Formula & Symmetry & Functional & Calculated density [g/cm^3] & Mean nearest-neighbour distance [Å] & Cell length a [Å] & ⟨d⟩ from the N site to its 2 NNs [Å] \\
\hline
BaBiN$_3$ & Pm$\bar{3}$m & DFT (r2SCAN) & 7.686 & 2.370 & 4.378 & 2.189 \\